First-principles data

formula	space group	system	functional	remark	result	experiment
MoMnBr5	C2/c	-	vdW-DF-C09	-	net moment 0.29 μB per atom	-
yttrium gallium garnet (Y3Ga5O12)	-	-	SevenNet-0 (machine-learned potential)	-	lowest optical phonon at the zone centre (negative if imaginary) 95.01 cm⁻¹	-
CO2-III	Cmce	-	HSE06+D3	-	longest distance from O to its first shell of neighbours 1.162 Å	-
ordered WS1.5Te0.5	-	isolated sheet	DFT (r2SCAN)	-	hole mass (harmonic mean over directions) 2.540 m_e	-
tetragonal TaPt2Al5	I4/mmm, #139	-	SCAN+rVV10	doubtful: it includes the strain energy of another functional's geometry	energy of formation -0.71 eV per atom	-
cubic perovskite PbTiO3	-	-	MN15-L	-	onset of strong absorption (10 per μm) 3.473 eV; reflectance at 589 nm 22.20 %; refractive index at 589 nm 2.782; extinction coefficient at 589 nm 0.000; refractive index at 193 nm 2.221; extinction coefficient at 193 nm 1.680	PbTiO3 (tetragonal, P4mm): refractive index = 2.75 (at 589 nm)
cubic LuNbCo4	F-43m, #216	-	TM	-	density of states within about 0.2 eV of the Fermi level 1.286 states/eV per atom	-
La2Ti2O7	P21	-	r²SCAN+D3(BJ)	without LO-TO splitting	top optical phonon 802 cm⁻¹	-
cubic Ca6Cd2N	Fm-3m, #225	-	r²SCAN+rVV10	-	calculated band gap 0.00 eV	-
rhombohedral RhCu3Al3	R3m, #160	-	MACE-MPA-0 (machine-learned potential)	-	bulk modulus 117 GPa	-
cubic W	Fm-3m, #225	-	DFT (PBEsol)	doubtful: the cell is unstable against strain in DFT	elastic constant C11 74.63 GPa; elastic constant C12 424.9 GPa; elastic constant C44 -138.2 GPa	-
Ni4In3Sn2Sb	P3m1	-3.6% biaxial strain in the (0001) plane, other dimensions held	DFT (r2SCAN)	-	mean distance to the nearest neighbour 2.509 Å; shortest distance from Sb to its first shell of neighbours 2.575 Å; longest distance from Sb to its first shell of neighbours 2.602 Å	-
KNa2AgO2	I4/mmm	-	DFT (PBEsol)	-	mean electron mass 0.88 electron masses	-
orthorhombic Sr4GaSi3	Pmm2, #25	uniaxially strained by -1% along [001]	DFT (PBEsol)	-	density of states within about 0.2 eV of the Fermi level 0.380 states/eV per atom; energy relative to the unstrained cell 0.462 meV/atom; uniaxial stress, positive in tension -0.590 GPa	-
tetragonal Co2Sn3	P-4c2, #116	(001)-plane biaxial strain: +1%	DFT (PBEsol)	doubtful	spin polarisation near the Fermi level -12.04 %; largest spin moment on one atom 0.553 μB; energy relative to the unstrained cell 2.154 meV/atom	-
TaNb2WTe8	Imm2	-	optB88-vdW	-	density of states within about 0.4 eV of the Fermi level 0.674 states/eV per atom	-
orthorhombic Mg2Pt4B	Cmmm, #65	-	DFT (r2SCAN)	-	density of states within about 0.2 eV of the Fermi level 0.285 states/eV per atom	-
monoclinic RbTaP2O8	C2/m, #12	uniaxially strained by +1% along [001]	DFT (PBEsol)	-	volume 16.2 Å³ per atom	-
monoclinic BaSrPb2Se4	P2/m, #10	-	hybrid DFT (HSE06)	-	energy of formation -1.42 eV per atom	-
MnTeS2	R-3m	+2% biaxial strain in the (0001) plane	DFT (PBEsol)	-	density of states within about 0.2 eV of the Fermi level 0.778 states/eV per atom; mean Fermi velocity 3.537 10⁵ m/s; spin polarisation near the Fermi level -40.69 %; largest spin moment on one atom 2.131 μB; magnetocrystalline anisotropy (positive for an easy axis) -0.128 meV/atom; magnetocrystalline anisotropy per volume (positive for an easy axis) -1.046 MJ/m³	-
TiIrO3	R-3m	-	PBEsol+U	-	density of states within about 0.2 eV of the Fermi level 0.560 states/eV per atom; spin polarisation near the Fermi level 62.44 %; largest spin moment on one atom 1.261 μB	-
Ni2Cu2InSb	P-6m2	-	PET-OMat-S (machine-learned potential)	-	lowest optical phonon at the zone centre (negative if imaginary) 19.60 cm⁻¹	-
monoclinic Li3NiH6	C2/m, #12	-	PET-OMat-S (machine-learned potential)	-	lowest optical phonon at the zone centre (negative if imaginary) -82.59 cm⁻¹	-
ScZnGaO4	R3m	+2.4% biaxial strain in the (0001) plane, other dimensions held	DFT (r2SCAN)	-	energy relative to the unstrained cell 16.00 meV/atom; mean in-plane stress, positive in tension 9.154 GPa	-
monoclinic Ti6C3S2	C2/m, #12	+2% (100) biaxial strain, out-of-plane dimension fixed	DFT (r2SCAN)	-	mean distance to the nearest neighbour 2.181 Å; shortest distance from C to its first shell of neighbours 2.088 Å; longest distance from C to its first shell of neighbours 2.192 Å	-
orthorhombic HfZr6In	Amm2, #38	uniaxially strained by -1.6% along [001]	DFT (PBEsol)	-	volume 21.8 Å³ per atom	-
monoclinic ZrPtS3Se	Cm, #8	-	rev-vdW-DF2	-	hole mass (harmonic mean over directions) 0.685 m_e	-
rhombohedral BeHg3S2Te2	R3m, #160	-	DFT (r2SCAN)	without LO-TO splitting	top optical phonon 582 cm⁻¹	-
cubic LiNbIrAl	F-43m, #216	-	optB86b-vdW	-	energy of formation -0.65 eV per atom	-
triclinic C22H19NOSe	P1, #1	under 3 GPa pressure	HISS	-	calculated smallest direct gap 3.393 eV	-
monoclinic HfTi2Zn2Al2	Cm, #8	ordered Cm structure with 70% unlike-atom pairs	DFT (r2SCAN)	-	density 6.700 g/cm³; mean distance to the nearest neighbour 2.648 Å; lattice constant a 8.360 Å; lattice constant b 5.810 Å; lattice constant c 9.598 Å; β of the conventional cell 102.6 °	-
In4NPAs2	P-4m2	-	PET-MAD-S 1.6 (machine-learned potential)	-	volume 24.0 Å³ per atom	-